First-principles data

We ran r²SCAN on moganite (silica) and found that its hole mass (harmonic mean over directions) is 3.079 m_e.
We ran r²SCAN on CaTlInPbCl6 (space group R3) (remark: doubtful) and found that its hole mass (harmonic mean over directions) is 4.185 m_e.
When AgAlGeSe₄ (space group No. 82) is calculated with LDA, the hole mass (harmonic mean over directions) is 0.258 m_e, the shear modulus (Hill average) is 19.95 GPa, the Young's modulus (Hill average) is 52.04 GPa, the elastic constant C11 is 60.14 GPa and the elastic constant C12 is 32.44 GPa.
We ran LDA on GeH3Cl (space group Cmc21) (at 1 GPa) (remark: doubtful) and found that its hole mass (harmonic mean over directions) is 1.248 m_e.
When TlAlPo₂ (space group No. 140) is calculated with LDA (remark: doubtful: the gap is so narrow that the bands may be inverted), the hole mass (harmonic mean over directions) is 0.459 m_e.
We ran WC on ordered Ga₀.₂₅Al₀.₇₅N (space group No. 12) (remark: doubtful) and found that its hole mass (harmonic mean over directions) is 0.797 m_e.
When HMnOI (space group No. 26) ((010) biaxial strain, ε = -2%) is calculated with r²SCAN, the hole mass (harmonic mean over directions) is 0.517 m_e, the largest spin moment on one atom is 4.517 μB, the energy relative to the unstrained cell is 3.544 meV/atom and the mean in-plane stress, positive in tension is -1.550 GPa.
When C₁₄H₈Se₂ (space group No. 14) is calculated with LDA (remark: doubtful), the hole mass (harmonic mean over directions) is 3.662 m_e.
When wolframite-type magnesium tungstate (space group No. 13) (uniaxial strain ε = -1.5% along [010]) is calculated with HSE06 (remark: doubtful), the hole mass (harmonic mean over directions) is 2.249 m_e.
When LiCu3ZrTe4 (space group P-43m) is calculated with r2SCAN-L, the hole mass (harmonic mean over directions) is 0.518 m_e and the median energy of the optical transitions is 3.964 eV.
When Th3P4-type hafnium(IV) nitride (uniaxial strain ε = -2.4% along [111]) is calculated with PBEsol, the hole mass (harmonic mean over directions) is 0.815 m_e, the energy relative to the unstrained cell is 7.300 meV/atom and the uniaxial stress, positive in tension is -9.376 GPa.
We ran r2SCAN+D3(BJ) on C₂₆H₁₆O₂ (space group No. 14) and found that its hole mass (harmonic mean over directions) is 1.921 m_e.
We ran r²SCAN on PbCdSTe (space group No. 160) and found that its hole mass (harmonic mean over directions) is 0.361 m_e.
When C₄H₄TlI₃N₂ (space group No. 2) (at 4 GPa) is calculated with HSE06+D3(BJ) (remark: doubtful), the hole mass (harmonic mean over directions) is 2.322 m_e.
We ran rVV10 on Ge₂H₄O₂SSe (space group No. 7) (at 1 GPa) and found that its hole mass (harmonic mean over directions) is 0.994 m_e.
When Sr2SnO4 (space group P21/c) (-0.8% uniaxial strain along [010]) is calculated with r²SCAN (remark: doubtful), the hole mass (harmonic mean over directions) is 3.774 m_e.
We ran rVV10 on C₁₀H₆B₂F₄N₄ (space group No. 12) (at 6 GPa) (remark: doubtful) and found that its hole mass (harmonic mean over directions) is 4.263 m_e.
When C₄Br₄S₃ (space group No. 2) (at 3 GPa) is calculated with LDA, the hole mass (harmonic mean over directions) is 2.450 m_e.
We ran PBEsol on Al₂LiAgO₄ (space group No. 187) (remark: doubtful) and found that its hole mass (harmonic mean over directions) is 2.124 m_e.
We ran SOGGA11 on SrCaCd4Al4N8 (space group P1) (remark: doubtful) and found that its hole mass (harmonic mean over directions) is 1.810 m_e.
We ran PBEsol on HfZrGeO₆ (space group No. 156) and found that its hole mass (harmonic mean over directions) is 0.977 m_e.
We ran rVV10 on C₆Al₂Cl₁₀N₂S₄ (space group No. 2) (at 2 GPa) and found that its hole mass (harmonic mean over directions) is 2.853 m_e.
We ran PBEsol+U on Au2SnS2Se (space group Cmc21) and found that its hole mass (harmonic mean over directions) is 1.030 m_e.
We ran r²SCAN on Cd₂Sn₂SiO₈ (space group No. 12) (at 5 GPa) (remark: doubtful) and found that its hole mass (harmonic mean over directions) is 1.839 m_e.